Computed values

RPBE + defect scattering theory run on CuAl [C2/m], off-center Cl on Cu's site, the 2a Cu site, cell with β = 125° (remark: not checked against measurements) finished: orientationally averaged specific residual resistivity (dilute limit) = 16.7 μΩ cm per at.%